Calculated properties

transition-state theory on r²SCAN+rVV10 (no better than guessing on published processes) gives the initial uptake of bis(2,4-dimethylpentadienyl)ruthenium with no inhibitor on clean Ru(0001) vs. SiOCH modelled as methylated a-SiO$_2$ with 2.8 Si-CH$_3$/nm² and 1.4 OH/nm² (p$_{precursor}$ = 10 Pa) (remark: this method missed its lab check on sticking probabilities; first steps on ideal surfaces, not a film's selectivity; one patch of a glass that a learned potential made; the slab may have a lower form; this approach missed its lab check on selectivity; uptake on Ru(0001) may be too high; uptake on SiOCH may be too low) a log10 of the Ru(0001)/SiOCH uptake rate ratio at 150 °C of 10.8, a log10 of the Ru(0001)/SiOCH uptake rate ratio at 250 °C of 9.5 and a log10 of the Ru(0001)/SiOCH uptake rate ratio at 350 °C of 8.7.